DFT results

compound & symmetry & theory & result \\
\hline
trigonal CsLiIn$_{2}$I$_{8}$ & P-3 & r2SCAN+rVV10 & In quadrupolar asymmetry parameter η$_{Q}$ 0.00; In quadrupolar coupling magnitude 6.06 MHz; highest In NQR frequency 1.01 MHz \\
monoclinic K$_{2}$MgThTe$_{4}$ & P2/m & r2SCAN+rVV10 & distance between the nearest magnesium and tellurium atoms 3.04 Å; distance between the nearest thorium and tellurium atoms 3.11 Å; distance between the nearest potassium and tellurium atoms 3.44 Å \\